Simulation summary

Q: What does r²SCAN give for Sn migration by the vacancy mechanism in TiAlN2 (I41/amd) (an ordered alloy, on N's site, paired with a vacancy of N) (remark: not checked against measurements; activation energies built on it missed their lab check)?
A: The E_m along [010] is 3.82 eV, the upper bound on the migration barrier for three-dimensional diffusion is 3.88 eV and the highest transition-state energy among the impurity hops, referenced to the ground-state impurity–vacancy complex is 2.43 eV.

Task: estimate the optB86b-vdW on r2SCAN geometries result for vacancy-mediated migration of Na in NiAl intermetallic (Pm-3m) (substitutional on the Al site, paired with V_Al) (remark: not checked against measurements; an upper bound; activation energies built on it missed their lab check).
Answer: migration energy for three-dimensional diffusion 1.95 eV and highest transition-state energy among the impurity hops, referenced to the ground-state impurity–vacancy complex 1.06 eV

Task: estimate the r²SCAN result for Cu_i diffusion in 4H-SiC (path: the lowest for long-range travel, charge +1) (remark: not checked against measurements).
Answer: migration barrier E_m 1.70 eV

Q: What does RPBE give for the self-adatom on the (100) surface of face-centered cubic iridium (unreconstructed surface, larger 175-site supercell) (remark: the same calculation in r2SCAN missed its lab check)?
A: The diffusion barrier E_m is 0.48 eV.

Task: estimate the RPBE result for the Al adatom on Al-terminated CsCl-type RhAl(210) (ideal cut, lowest-energy termination) (remark: the same calculation in r2SCAN missed its lab check on pure metals' adatoms).
Answer: migration barrier parallel to [001] 0.23 eV, activation energy for diffusion along [001] (formation + migration), stoichiometric crystal at 300 °C 1.44 eV, migration energy perpendicular to [001] 1.00 eV and diffusion activation energy Q = E_f + E_m across [001], stoichiometric crystal at 300 °C 2.21 eV

Q: What does optB86b-vdW on r2SCAN geometries give for Au migration by the vacancy mechanism in MoSi2 (I4/mmm) (on Mo's site, paired with a vacancy of Mo) (remark: not checked against measurements; an upper bound; activation energies built on it missed their lab check)?
A: The in-plane migration barrier, (001) plane is 5.84 eV, the upper bound on the migration barrier for three-dimensional diffusion is 6.89 eV and the highest transition-state energy among the impurity hops, referenced to the ground-state impurity–vacancy complex is 2.22 eV.

Task: estimate the RPBE result for the Si adatom on Ni-terminated δ-Ni2Si(100) (without reconstruction, thermodynamically most stable termination) (remark: the same calculation in r2SCAN missed its lab check on pure metals' adatoms).
Answer: migration barrier parallel to [010] 0.78 eV, activation energy for diffusion along [010] (formation + migration), stoichiometric crystal at 300 °C 1.35 eV, migration energy perpendicular to [010] 0.66 eV and diffusion activation energy Q = E_f + E_m across [010], stoichiometric crystal at 300 °C 1.23 eV

Q: What does GGA-PBEsol give for the Al atom adsorbed on La-terminated C15-Al2La(100) (without reconstruction, thermodynamically most stable termination) (remark: the same calculation in r2SCAN missed its lab check on pure metals' adatoms; this ideal face wouldn't be stable in equilibrium)?
A: The hopping barrier in the slower of two perpendicular in-plane directions is 0.99 eV and the hopping barrier in the faster of two perpendicular in-plane directions is 0.51 eV.

Task: estimate the GGA-PBEsol result for N migration by the vacancy mechanism in theta-Al2O3 (C2/m) (path: the lowest for long-range travel along one line, on O's site, paired with a vacancy of O, charge +1) (remark: not checked against measurements).
Answer: migration barrier E_m 2.73 eV

Q: What does GGA-PBEsol give for diffusion of the Al self-interstitial along the Σ9 (221)[1-10] symmetric tilt grain boundary in CsCl-type RuAl (remark: not checked against measurements)?
A: The E_m along [11-4] is 3.73 eV.

Task: estimate the r²SCAN result for the Zr adatom on Si/Zr-terminated C49 ZrSi2(001) (ideal cut) (remark: this method missed its lab check on pure metals' adatoms; its lowest form is Zr on Si's site plus Si adatom; a lower path may exist; uses lower magnetic states in which it wasn't relaxed; this ideal face wouldn't be stable in equilibrium).
Answer: migration barrier parallel to [100] 1.23 eV, activation energy for diffusion along [100] (formation + migration), stoichiometric crystal at 300 °C 3.26 eV, saddle-point energy for migration along [100] relative to the path's lowest metastable state 1.11 eV, E_saddle (along [100], relative to the unreconstructed defect) 1.16 eV, migration energy perpendicular to [100] 3.27 eV and diffusion activation energy Q = E_f + E_m across [100], stoichiometric crystal at 300 °C 5.30 eV

Task: estimate the RPBE on r2SCAN geometries result for W_i diffusion in molybdenum nitride (Mo2N) (I41/amd) (remark: not checked against measurements; the host's order may not be its lowest; the perfect host can distort, which makes this less sure; the ideal crystal is unstable in this method; a lower, rearranged form of the interstitial may be missing; a lower path may be missing).
Answer: E_m along [010] 0.71 eV, upper bound on the migration barrier for three-dimensional diffusion 0.78 eV, formation energy of the highest transition state for W migration, referenced to bulk W 7.21 eV and activation energy for migration as a true interstitial, with no stop on a host atom's site 0.50 eV

Task: estimate the DD-PBE0 result for diffusion of the As interstitial or interstitialcy along the Σ13 (510)[001] symmetric tilt grain boundary in diamond-cubic Si (charge state of the defect: 0) (remark: not checked against measurements).
Answer: E_m along [001] 1.24 eV, E_m along [1-50] 1.36 eV, lowest activation energy for migration along the boundary minus that in the bulk 1.03 eV and migration barrier in the easiest direction minus the bulk's, plus the segregation energy -1.06 eV

Q: What does RPBE give for the Si adatom on Ni/Si-terminated fluorite NiSi2(110) (ideal cut) (remark: the same calculation in r2SCAN missed its lab check on pure metals' adatoms; this ideal face wouldn't be stable in equilibrium)?
A: The migration barrier parallel to [-110] is 0.70 eV, the saddle-point energy for migration along [-110] relative to the path's lowest metastable state is 0.05 eV and the migration energy perpendicular to [-110] is 0.82 eV.

Q: What does HSE06 on r2SCAN geometries give for vacancy-mediated migration of Si in titanium nitride (Ti2N) (P42/mnm) (substitutional on the Ti site, paired with V_Ti) (remark: not checked against measurements; a hybrid on so coarse a k-mesh is unreliable in a metal; activation energies built on it missed their lab check)?
A: The migration energy for three-dimensional diffusion is 2.32 eV.

Q: What does RPBE give for atomic Y adsorbed on the Si-terminated (110) facet of YSi (structure type CrB) (without reconstruction, thermodynamically most stable termination) (remark: the same calculation in r2SCAN missed its lab check on pure metals' adatoms; uses lower magnetic states in which it wasn't relaxed; this ideal face wouldn't be stable in equilibrium)?
A: The migration barrier parallel to [001] is 1.03 eV and the migration energy perpendicular to [001] is 1.22 eV.